Computed values

At the r2SCAN+rVV10 level, a short-circuited TaN(111)/Hf₀.₅Zr₀.₅O₂(001)/TaN(111) capacitor with a polar Pca2_1 film and Ta-terminated electrodes (8 cation planes thick, ordered alloy, rock-salt TaN strained to fit the film, abrupt single-domain model, polarization counted from cubic fluorite, with 1/2 O removed and 1/2 N added for each outermost cation at its top interface, polarized away from the top interface) (remark: not checked against measurements) shows an average out-of-plane polar cation–anion displacement in the bulk of 0.29 Å.
At the r2SCAN+rVV10 level, a shorted capacitor of tetragonal (P4mm) PbTiO3 (001) between Au(001) electrodes (16 cation planes thick, ending in TiO2 below and PbO above, fcc Au strained to fit the film, abrupt single-domain model, polarized toward the top interface) (remark: not checked against measurements) shows an average out-of-plane polar cation–anion displacement in the bulk of 0.41 Å.